Computed values

## methylated amorphous SiO2 (a model of SiOCH), with 2.8 Si-CH3 and 1.4 OH per nm², reaction O-H* + Ru(EtCp)2 → O-Ru(EtCp)* + EtCpH (Ru(EtCp)2 = bis(ethylcyclopentadienyl)ruthenium) at a full inhibitor layer of butyl(dimethylamino)dimethylsilane (bound by SiMe2(nBu)(NMe2) + H* → SiC6H15* + C2H7N; 0.7 per nm²), 1.45 nm² cell
r²SCAN+rVV10 results
remark: one patch of a glass that a learned potential made; the slab may have a lower form
partial charge of the reacting O atom at the transition state from Bader analysis: -1.45 e
partial charge of the reacting H atom at the transition state from Bader analysis: 0.42 e
partial charge of the reacting Ru atom at the transition state from Bader analysis: 0.80 e
partial charge of the reacting C atom at the transition state from Bader analysis: -0.19 e